crystal & symmetry & method & remark & result \\
\hline
orthorhombic SmRhSe3 (samarium rhodium selenide) & Pnma & r²SCAN & 4f levels left out & theoretical min. direct gap 0.55 eV \\
monoclinic Na2PdV2O7 (sodium palladium vanadium oxide) & C2/c & HSE & - & theoretical min. direct gap 2.59 eV; theoretical E_g (with SOC) 2.58 eV \\